{"compound": "tetragonal P42/nmc ZrO2 co-doped with Sc on 6.25% of cation sites and H on 3.12% of anion sites", "system": "fully relaxed, single Zr30Sc2O62H2 SQS", "method": "HSE06 on r²SCAN+rVV10 geometries", "remark": "not checked against measurements", "calculated E_gap (counting any defect levels) [eV]": 5.3}
{"compound": "reaction Si2H6* → 2 SiH3* on Si-terminated tetragonal MoSi2(112) precovered with 1.8 C6H6 per nm²", "system": "in-plane cell area 1.65 nm²", "method": "RPBE//rev-vdW-DF2", "remark": "not checked against measurements; an adsorbed state may be short-lived", "reaction energy for separately adsorbed reactants and products [eV]": -0.75}
{"compound": "C diffusion along the coincidence interface of Cu(111) with two sheets of graphene", "system": "cell matching 12:13, misorientation 16.1°, strain on graphene -1.5%/-1.5%", "method": "r²SCAN+rVV10", "remark": "the same calculation in r2SCAN missed its lab check; an idealized interface", "E(substitutional C) − E(most stable C state there) [eV]": 0.65, "energy difference between interstitial C and the most stable state of C there [eV]": 0.00}
{"compound": "β-Si3N4(0001) surface with 6.0 OH/nm² and 6.0 NH/nm²", "system": "reaction O-H* + WF6 → O-WF5* + HF (first ligand exchange), in-plane supercell area of 1.50 nm²", "method": "HSE06-D3(BJ)//r²SCAN+rVV10", "remark": "r2SCAN+rVV10 missed its lab check on barriers; a lower path may exist", "transition-state energy relative to the separated reactants [eV]": 0.60, "reverse barrier from the adsorbed products [eV]": 0.94}
{"compound": "N vacancy close to the GaN(1-100)/SiO2 interface", "system": "in GaN, 1.7 Å from interface 1, bonded to 4 Ga atoms", "method": "HSE06", "remark": "one site in one model; one charge is only metastable; the defect moves or rebonds away from this site; includes a wider rearrangement of the stack; this method missed its lab check", "trap energy ET − EV for the +1/-1 transition, with respect to the GaN valence band [eV]": 3.47, "energy from the +1/-1 defect transition level up to the GaN CBM [eV]": -0.26, "Et − Ev (+1/-1), a-SiO2 [eV]": 4.36, "trap depth below the conduction band of amorphous SiO2, +1/-1 transition [eV]": 3.11}
{"compound": "monoclinic HfO2", "space_group": "P21/c", "system": "W on Hf's site next to a vacancy of O, on the O site with 4 Hf neighbours at a mean 2.20 Å, net spin 2 μB at charge +2 and 1 μB at charge +1, in a metastable form at charge +2", "method": "HSE06", "remark": "such energies were too low in their lab check", "Eem^vert (e⁻ capture, initial q = +2) [eV]": 1.54, "E_abs for electron photoemission to the conduction band from q = +1 (vertical) [eV]": 3.71}
{"compound": "initially bare TiN(100), after adding 8.4 O per nm²", "system": "one impact of a neutral 25 eV Ar atom, incident along the normal, aimed at a point 0.1 Å from the highest Ti atom, on a line that passes 0.10 Å from Ti at the top and 1.90 Å from O 0.2 Å above the top, slab at 0 K", "method": "r²SCAN molecular dynamics", "remark": "not checked against measurements; one trajectory, not a mean", "reflected Ar kinetic energy [eV]": 2.61, "energy ratio E1/E0 of the scattered Ar projectile [%]": 10.5, "Ar reflection angle (from the surface normal) [deg]": 17, "Ar scattering angle on reflection (0 = undeflected) [deg]": 163}
{"compound": "reaction Hf(CH3O)(MeCp)2(NH3)* → Hf(CH3OH)(MeCp)2(NH2)* on Hf/N-terminated HfN(100)", "method": "rev-vdW-DF2", "remark": "this method missed its lab check; the path's real top is probably higher; only an estimate, as no saddle converged", "activation energy (Ea) relative to the adsorbed reactant state [eV]": 1.05}
{"compound": "Pbcn ZrO2 (010) slab in vacuum (6 cation layers)", "system": "indices for (a, b, c) = (5.0, 5.6, 5.2) Å, 1 H2O(ads) per 26 Å² on each side", "method": "HSE06 on r²SCAN+rVV10 geometries", "remark": "not checked against measurements", "ΔE_bulk of the parent phase relative to the m-phase (P21/c) [meV per cation]": 112.1}
{"compound": "a free-standing (-111) film of 6 cation layers cut from monoclinic (P21/c) ZrO2", "system": "bare, doped with 2 Lu for Zr and 1 O vacancy per 44 Å² cell, dopants in the outermost cation layer", "method": "r²SCAN on r²SCAN+rVV10 geometries", "remark": "not checked against measurements", "Lu doping energy relative to bixbyite Lu2O3 as reactant and monoclinic ZrO2 as product [eV per Lu]": -0.045, "doping-induced change in the vacuum level difference (dopant-side surface minus opposite surface) [eV]": -0.79}
{"compound": "alpha-Al2O3", "system": "N-on-O substitution complexed with the Cu interstitial, charge -1, spin 1/2, about C1 symmetry, nucleus: O with 4 Al at 1.81 to 2.08 Å and 1 Cu at 2.29 Å, 2.08 Å from the atom with the most spin", "method": "r²SCAN on HSE06 geometries", "remark": "this charge is never the stable one", "eQV_zz/h at the ¹⁷O nucleus [MHz]": 2.34, "net spin within the atom's Voronoi cell [electrons]": 0.091}
{"compound": "amorphous form of Ga2O3", "system": "O atom (bonded to 3 Ga; 3.03 Å from the defect) at interstitial H (charge -1; as H on metal; nearest metals Ga at 1.5 Å, Ga at 2.5 Å, Ga at 2.8 Å, Ga at 3.0 Å and Ga at 3.2 Å)", "method": "LAK on r²SCAN geometries", "remark": "such values missed their lab check; a learned potential made the glass; usually not the lowest form at this charge; includes a lasting rearrangement of the glass", "¹⁷O quadrupolar coupling constant C_Q [MHz]": 6.18}